Calculated properties

| Crystal | Space group | Functional | Remark | Total magnetic moment per atom [Bohr magnetons per atom] |
|---|---|---|---|---|
| tetragonal BeZnSi2As4 | I-4 | HSE | - | 0.0 |
| tetragonal PbBiO2Br | I4mm | HSE06+D3 | - | 0.0 |
| orthorhombic Tm2FeCo2 | Immm | r²SCAN | 4f moments left out | 0.0 |
| Ga4BiSb3 | P-43m | GGA-PBEsol | - | 0.0 |
| tetragonal CuGa3As2Se2 | P-4m2 | HSE | - | 0.0 |
| hexagonal CeMgAu | P-62m | r²SCAN | the magnetic order is undecided | 0.4 |
| hexagonal Ni7B3 | P6_3mc | r²SCAN | - | 0.0 |
| hexagonal Dy2Mn12P7 | P-6 | r²SCAN | 4f moments left out | 0.0 |
| orthorhombic CoCrO4 | Cmcm | r2SCAN+U | - | 0.0 |
| monoclinic Mg4Nb2O9 | P2_1/c | HSE | - | 0.0 |
| trigonal Sr3MnTi2O9 | P-3m1 | r2SCAN+U | - | 0.0 |
| cubic Ca3Rh4Ga4 | I-43m | r²SCAN | - | 0.0 |